Simulation summary

According to DFT-r2SCAN, β-Ga2O3(-201) covered by Al has an interface energy of -3.54 J/m².
At the r2SCAN+rVV10 level, the CuBr(110)/SiGe(110) interface (remark: not checked against measurements) shows a valence offset (film less substrate) of 0.01 eV and a conduction offset (film less substrate) of 0.19 eV.